## SrInSe2 in P1
r2SCAN+SOC results
valence-band spin splitting: 10 meV
valence-band spin-splitting coefficient α: 0.15 eV Å
magnitude of the conduction-band spin splitting: 0.00 meV
SOC-induced spin-splitting parameter α (conduction band): 0.15 eV Å

## Nb3OBr7 in P3m1, #156
r2SCAN+SOC results
valence-band spin splitting: 5 meV
magnitude of the conduction-band spin splitting: 6 meV
SOC-induced spin-splitting parameter α (conduction band): 0.07 eV Å

## MgK6O4 in P63mc, #186
r2SCAN+SOC results
valence-band spin splitting: 0.00 meV
magnitude of the conduction-band spin splitting: 0.00 meV

## Sn2SeI2 in R-3m
r2SCAN+SOC results
valence-band spin splitting: 0.00 meV
valence-band spin-splitting coefficient α: 0.00 eV Å
magnitude of the conduction-band spin splitting: 0.00 meV
SOC-induced spin-splitting parameter α (conduction band): 0.00 eV Å

## ordered TlI0.4Cl0.6 in C2/m, #12
r2SCAN+SOC results
valence-band spin splitting: 0.00 meV
valence-band spin-splitting coefficient α: 0.00 eV Å
magnitude of the conduction-band spin splitting: 0.00 meV
SOC-induced spin-splitting parameter α (conduction band): 0.00 eV Å

## Ag2Rh2TiS6 in C2/m
r2SCAN+SOC results
valence-band spin splitting: 0.00 meV
valence-band spin-splitting coefficient α: 0.00 eV Å
magnitude of the conduction-band spin splitting: 0.00 meV
SOC-induced spin-splitting parameter α (conduction band): 0.00 eV Å

## K2P in R-3m, #166
r2SCAN+SOC results
valence-band spin splitting: 0.00 meV
valence-band spin-splitting coefficient α: 0.00 eV Å
magnitude of the conduction-band spin splitting: 0.00 meV
SOC-induced spin-splitting parameter α (conduction band): 0.00 eV Å

## CdCeNa2Se4 in P2/m, #10
r2SCAN+SOC results
valence-band spin splitting: 0.00 meV
valence-band spin-splitting coefficient α: 0.00 eV Å
magnitude of the conduction-band spin splitting: 0.00 meV
SOC-induced spin-splitting parameter α (conduction band): 0.00 eV Å

## Al2GaTe3 in C2/m, #12
r2SCAN+SOC results
valence-band spin splitting: 0.00 meV
valence-band spin-splitting coefficient α: 0.00 eV Å
magnitude of the conduction-band spin splitting: 0.00 meV
SOC-induced spin-splitting parameter α (conduction band): 0.00 eV Å

## KAgY2Br8 in P2/m
r2SCAN+SOC results
valence-band spin splitting: 0.00 meV
valence-band spin-splitting coefficient α: 0.00 eV Å
magnitude of the conduction-band spin splitting: 0.00 meV
SOC-induced spin-splitting parameter α (conduction band): 0.00 eV Å

## PtSi64 in R-3m, #166
r2SCAN+SOC results
valence-band spin splitting: 0.00 meV
valence-band spin-splitting coefficient α: 0.00 eV Å
magnitude of the conduction-band spin splitting: 0.00 meV
SOC-induced spin-splitting parameter α (conduction band): 0.00 eV Å

## dinitrogen oxide in Pnma, #62
r2SCAN+SOC results
valence-band spin splitting: 0.00 meV
valence-band spin-splitting coefficient α: 0.00 eV Å
magnitude of the conduction-band spin splitting: 0.00 meV
SOC-induced spin-splitting parameter α (conduction band): 0.00 eV Å

## boron trihydroxide in P32, #145
r2SCAN+SOC results
valence-band spin splitting: 0.00 meV
magnitude of the conduction-band spin splitting: 0.00 meV

## BiLi2KCl6 in R-3, #148
r2SCAN+SOC results
valence-band spin splitting: 0.00 meV
valence-band spin-splitting coefficient α: 0.00 eV Å
magnitude of the conduction-band spin splitting: 0.00 meV
SOC-induced spin-splitting parameter α (conduction band): 0.00 eV Å

## AlPO4 in P-1
r2SCAN+SOC results
valence-band spin splitting: 0.00 meV
valence-band spin-splitting coefficient α: 0.00 eV Å
magnitude of the conduction-band spin splitting: 0.00 meV
SOC-induced spin-splitting parameter α (conduction band): 0.00 eV Å

## calcium gallium sulfide in Fddd, #70
r2SCAN+SOC results
valence-band spin splitting: 0.00 meV
valence-band spin-splitting coefficient α: 0.00 eV Å
magnitude of the conduction-band spin splitting: 0.00 meV
SOC-induced spin-splitting parameter α (conduction band): 0.00 eV Å

## SnAg2SrSe2S2 in C2, #5
r2SCAN+SOC results
valence-band spin splitting: 0.00 meV
magnitude of the conduction-band spin splitting: 0.00 meV
SOC-induced spin-splitting parameter α (conduction band): 0.18 eV Å

## indium orthovanadate in Cmcm, #63
r2SCAN+SOC results
valence-band spin splitting: 0.00 meV
valence-band spin-splitting coefficient α: 0.00 eV Å
magnitude of the conduction-band spin splitting: 0.00 meV
SOC-induced spin-splitting parameter α (conduction band): 0.00 eV Å

## CdSbO2F in P21/m, #11
r2SCAN+SOC results
valence-band spin splitting: 0.00 meV
valence-band spin-splitting coefficient α: 0.00 eV Å
magnitude of the conduction-band spin splitting: 0.00 meV
SOC-induced spin-splitting parameter α (conduction band): 0.00 eV Å

## TaCsI6 in C2/c, #15
r2SCAN+SOC results
valence-band spin splitting: 0.00 meV
valence-band spin-splitting coefficient α: 0.00 eV Å
magnitude of the conduction-band spin splitting: 0.00 meV
SOC-induced spin-splitting parameter α (conduction band): 0.00 eV Å

## BiYSr2O6 in R-3, #148
r2SCAN+SOC results
valence-band spin splitting: 0.00 meV
valence-band spin-splitting coefficient α: 0.00 eV Å
magnitude of the conduction-band spin splitting: 0.00 meV
SOC-induced spin-splitting parameter α (conduction band): 0.00 eV Å

## ThAu2Tl2Te4 in C2/m, #12
r2SCAN+SOC results
valence-band spin splitting: 0.00 meV
valence-band spin-splitting coefficient α: 0.00 eV Å
magnitude of the conduction-band spin splitting: 0.00 meV
SOC-induced spin-splitting parameter α (conduction band): 0.00 eV Å

## Bi2Ge3Te6 in R-3m
r2SCAN+SOC results
valence-band spin splitting: 0.00 meV
valence-band spin-splitting coefficient α: 0.00 eV Å
magnitude of the conduction-band spin splitting: 0.00 meV
SOC-induced spin-splitting parameter α (conduction band): 0.00 eV Å

## aluminium tribromide in P21/c, #14
r2SCAN+SOC results
valence-band spin splitting: 0.00 meV
valence-band spin-splitting coefficient α: 0.00 eV Å
magnitude of the conduction-band spin splitting: 0.00 meV
SOC-induced spin-splitting parameter α (conduction band): 0.00 eV Å

## GaSr3Na3P4 in P63mc, #186
r2SCAN+SOC results
valence-band spin splitting: 0.00 meV
magnitude of the conduction-band spin splitting: 0.00 meV

## Al2SbSe4 in P4/nnc, #126
r2SCAN+SOC results
valence-band spin splitting: 0.00 meV
valence-band spin-splitting coefficient α: 0.00 eV Å
magnitude of the conduction-band spin splitting: 0.00 meV
SOC-induced spin-splitting parameter α (conduction band): 0.00 eV Å

## AuAgBa4O6 in Cmcm, #63
r2SCAN+SOC results
valence-band spin splitting: 0.00 meV
valence-band spin-splitting coefficient α: 0.00 eV Å
magnitude of the conduction-band spin splitting: 0.00 meV
SOC-induced spin-splitting parameter α (conduction band): 0.00 eV Å

## SnBaS3 in Pnma, #62
r2SCAN+SOC results
valence-band spin splitting: 0.00 meV
valence-band spin-splitting coefficient α: 0.00 eV Å
magnitude of the conduction-band spin splitting: 0.00 meV
SOC-induced spin-splitting parameter α (conduction band): 0.00 eV Å

## KSr2SbCl8 in P2/m
r2SCAN+SOC results
valence-band spin splitting: 0.00 meV
valence-band spin-splitting coefficient α: 0.00 eV Å
magnitude of the conduction-band spin splitting: 0.00 meV
SOC-induced spin-splitting parameter α (conduction band): 0.00 eV Å

## K3Sb7O9S3 in P63, #173
r2SCAN+SOC results
valence-band spin splitting: 5 meV
magnitude of the conduction-band spin splitting: 50 meV

## NaTlSn2F6 in R3
r2SCAN+SOC results
valence-band spin splitting: 0.00 meV
magnitude of the conduction-band spin splitting: 200 meV

## PaIn2NaSe4 in P2/m, #10
r2SCAN+SOC results
valence-band spin splitting: 0.00 meV
valence-band spin-splitting coefficient α: 0.00 eV Å
magnitude of the conduction-band spin splitting: 0.00 meV
SOC-induced spin-splitting parameter α (conduction band): 0.00 eV Å